[PET-OMAD-S (machine-learned potential)] V5Ge [Cmmm, no. 65]: average volume per atom = 13.0 Å³/atom
[DFT-HSE06] InSeO3F [P21/m, no. 11]: unit cell dimension a = 4.250 Å, b = 6.766 Å, length of lattice vector c = 6.326 Å
[r2SCAN+D3(BJ)-ATM] TiMo2S3Se3 [Cm, no. 8], Bi on the S site (BiS) (next to 1 Mo and 2 Ti), 1 in 9: substitution energy = 2.32 eV
[DFT-PBEsol] RuIr2Co [P4/mmm], (110) surface, 7.5 Å film: workfunction = 5.30 eV
[DFT (LDA)] Ca2Ni3CuGa4 [P-4m2, no. 115], neutral vacant Ni site (VNi) (4-fold site), 30-atom cell: density of electronic states g(E) within roughly 0.4 eV on either side of the Fermi level = 0.549 states/eV per atom
[HSE06+D3] VCdI4 [C2/m, no. 12], two-dimensional structure, 2 layers: conduction band minimum below the vacuum level = 3.84 eV
[optB88-vdW] dinickel germanide (Ni2Ge) [P63/mmc, no. 194], As on the Ge site (AsGe), 1 in 12: density of electronic states g(E) within roughly 0.4 eV on either side of the Fermi level = 0.575 states/eV per atom
[DFT-HSE06] PbCdOCl2 [P21/c, no. 14], neutral Cd-on-Pb antisite (CdPb), 40-atom cell, from the pure elements: E_f = 1.02 eV
[HSE06+D3(BJ)] MgCdI4 [R-3m, no. 166], In on the Cd site (InCd), 1 in 4 (remark: doubtful: the k-mesh, or the interpolation on it, may be too coarse): net spin magnetisation per cell = 0.500 μB, maximum atom-resolved spin moment = 0.185 μB
[r2SCAN+SOC] RhPt [P4/nmm, no. 129], neutral vacant Pt site (VPt), 32-atom cell, Rh-rich (remark: doubtful: it includes the strain energy of another functional's geometry): E_f = 1.14 eV
[SevenNet-0 (machine-learned potential)] Sc2ZrPd [P4/mmm, no. 123], (110)-oriented surface, 4.6 Å film: surface energy = 1.16 J m⁻²
[rMS-RPBEl] RuCo2Cu [I-4m2], (100) surface, 3.5 Å film: workfunction = 4.54 eV
[DFT (LDA)] Y4InSe3 [I4/mmm, no. 139], neutral vacant In site (VIn), 32-atom cell: density of electronic states g(E) within roughly 0.4 eV on either side of the Fermi level = 0.406 states/eV per atom
[r2SCAN+D3(BJ)] Hf3TaS2Se6 [P2/m, no. 10], two-dimensional structure, 2 layers (remark: doubtful): density of electronic states g(E) within roughly 0.2 eV on either side of the Fermi level = 0.346 states/eV per atom
[DFT-r2SCAN] Ni2CuAl4 [I4/mmm]: unit cell dimension a = 2.763 Å, length of lattice vector c = 24.42 Å, mass per unit volume = 5.146 g cm⁻³, mean distance to the closest neighbouring atom = 2.530 Å, mean bond length at the Cu site for 14-fold coordination = 2.620 Å
[DFT-PBEsol] SrMg2AuGa [I4mm, no. 107], neutral Mg-on-Ga antisite (MgGa), 25-atom cell: density of electronic states g(E) within roughly 0.4 eV on either side of the Fermi level = 0.537 states/eV per atom